Simulation summary

crystal & space group & system & functional & remark & result \\
\hline
Pb2MoWO8 & I-4 & - & DFT (PBE) & - & hole mass (harmonic mean over directions) 1.277 m_e \\
InGaS2 & P63mc & sheet, 1 layer & r²SCAN+D4 & - & hole mass (harmonic mean over directions) 3.445 m_e \\
ordered Ga0.5Al0.5N & P-4m2 & - & PW91 & - & hole mass (harmonic mean over directions) 0.591 m_e \\
Ba6SiGeO10 & I-42m & - & SCAN & doubtful & hole mass (harmonic mean over directions) 1.185 m_e \\
Zn4TeSeS2 & P-42m & - & SCAN & - & hole mass (harmonic mean over directions) 0.297 m_e \\
TlPbI3 & Cmcm & - & GLLB-SC & doubtful & hole mass (harmonic mean over directions) 0.645 m_e \\
Rb2Pb2Sn2O7 & P-3 & - & DFT (PBE) & doubtful & hole mass (harmonic mean over directions) 2.942 m_e \\
HfSn3C4 & P-43m & - & GLLB-SC & - & hole mass (harmonic mean over directions) 0.891 m_e \\
InGaSeTe & R3m & - & PBE+D3(BJ) & - & hole mass (harmonic mean over directions) 0.123 m_e \\
ordered In0.5Ga0.5Se & Cm & nanosheet, 1L & PBE+D3(BJ) & - & hole mass (harmonic mean over directions) 2.672 m_e \\
Sc2TaNbO8 & P2 & - & DFT (PBE) & doubtful & hole mass (harmonic mean over directions) 2.756 m_e \\
CdAlInTe4 & I-4 & - & PBEsol+D3(BJ) & - & hole mass (harmonic mean over directions) 0.207 m_e; energy of mixing from CdIn2Te4 and CdAl2Te4 in the I-4 structure -5.041 meV/atom \\
PbGe3STe3 & Pm & - & rev-vdW-DF2 & doubtful & hole mass (harmonic mean over directions) 0.837 m_e \\
Cs2SrPbF6 & Fm-3m & - & r²SCAN+rVV10 & - & hole mass (harmonic mean over directions) 1.221 m_e \\
LaYNb2O8 & C2 & - & DFT-LDA & - & hole mass (harmonic mean over directions) 1.765 m_e \\
Rb2SnBr5Cl & I4mm & - & PBE+D3 & doubtful & hole mass (harmonic mean over directions) 1.412 m_e \\
Na2TeO3 & P-3 & - & DFT (r2SCAN) & - & hole mass (harmonic mean over directions) 2.892 m_e \\
MoSeTe & R3m & - & DFT-LDA & - & hole mass (harmonic mean over directions) 0.946 m_e \\
HfZrTi2S8 & P1 & - & PW91 & - & hole mass (harmonic mean over directions) 0.403 m_e \\
Y2Al4InGaN8 & C2/m & - & DFT (PBEsol) & - & hole mass (harmonic mean over directions) 0.505 m_e; energy of mixing from YAl2InN4 and YAl2GaN4 in the P2/m structure 5.908 meV/atom \\
PtS2 & P-3m1 & sheet, 4 layers & MS2 & - & hole mass (harmonic mean over directions) 4.249 m_e \\
ordered WS1.5Se0.5 & Cm & nanosheet, 2L & PBE+D3(BJ) & - & hole mass (harmonic mean over directions) 0.949 m_e \\
Ag5PS4 & Cmc2_1 & - & DFT-LDA & - & hole mass (harmonic mean over directions) 0.694 m_e \\
GaScAl2O6 & R3 & - & DFT (PBEsol) & doubtful & hole mass (harmonic mean over directions) 1.074 m_e \\